Simulation summary

scalar-relativistic r²SCAN predicts that an isolated neutral Si–Ag atom pair (lowest-energy electronic solution found) has an ε_HOMO(R = 1.1 Å) of -5.32 eV, an ε_HOMO(R = 1.2 Å) of -5.10 eV, an ε_HOMO(R = 1.3 Å) of -4.96 eV, an ε_HOMO(R = 1.4 Å) of -4.87 eV, an ε_HOMO(R = 1.5 Å) of -4.80 eV and an ε_HOMO(R = 1.6 Å) of -4.66 eV. scalar-relativistic r²SCAN gives an isolated neutral Li–Tc atom pair (lowest-energy electronic solution found) an ε_HOMO(R = 0.8 Å) of -5.11 eV, an ε_HOMO(R = 0.9 Å) of -4.87 eV, an ε_HOMO(R = 1 Å) of -4.62 eV, an ε_HOMO(R = 1.1 Å) of -4.39 eV, an ε_HOMO(R = 1.2 Å) of -4.18 eV and an ε_HOMO(R = 1.3 Å) of -4.03 eV. scalar-relativistic r²SCAN gives an isolated neutral Fe–Mo atom pair (lowest-energy electronic solution found) an ε_HOMO(R = 0.25 Å) of -4.62 eV, an ε_HOMO(R = 0.3 Å) of -6.74 eV, an ε_HOMO(R = 0.35 Å) of -7.44 eV, an ε_HOMO(R = 0.4 Å) of -5.89 eV, an ε_HOMO(R = 0.45 Å) of -4.37 eV and an ε_HOMO(R = 0.5 Å) of -3.02 eV. scalar-relativistic r²SCAN gives an isolated neutral He–Kr atom pair (lowest-energy electronic solution found) an ε_HOMO(R = 0.07 Å) of -3.48 eV, an ε_HOMO(R = 0.1 Å) of -3.28 eV, an ε_HOMO(R = 0.125 Å) of -3.16 eV, an ε_HOMO(R = 0.15 Å) of -3.09 eV, an ε_HOMO(R = 0.2 Å) of -3.13 eV and an ε_HOMO(R = 0.25 Å) of -3.21 eV. scalar-relativistic r²SCAN predicts that an isolated neutral Sc–In atom pair (lowest-energy electronic solution found) has an ε_HOMO(R = 2.2 Å) of -3.38 eV, an ε_HOMO(R = 2.4 Å) of -3.86 eV and an ε_HOMO(R = 2.6 Å) of -3.90 eV. scalar-relativistic r²SCAN gives an isolated neutral Sc–Y atom pair (lowest-energy electronic solution found) an ε_HOMO(R = 1.2 Å) of -3.80 eV, an ε_HOMO(R = 1.3 Å) of -3.10 eV, an ε_HOMO(R = 1.4 Å) of -2.65 eV, an ε_HOMO(R = 1.5 Å) of -2.37 eV, an ε_HOMO(R = 1.6 Å) of -2.23 eV and an ε_HOMO(R = 1.8 Å) of -2.29 eV. scalar-relativistic r²SCAN gives an isolated neutral V–Br atom pair (lowest-energy electronic solution found) an ε_HOMO(R = 2 Å) of -4.02 eV. scalar-relativistic r²SCAN gives an isolated pair of neutral Na and Cr atoms (lowest electronic state found) an ε_HOMO(R = 1 Å) of -2.71 eV, an ε_HOMO(R = 1.1 Å) of -2.01 eV, an ε_HOMO(R = 1.2 Å) of -2.57 eV, an ε_HOMO(R = 1.3 Å) of -2.88 eV, an ε_HOMO(R = 1.4 Å) of -3.28 eV and an ε_HOMO(R = 1.5 Å) of -3.64 eV.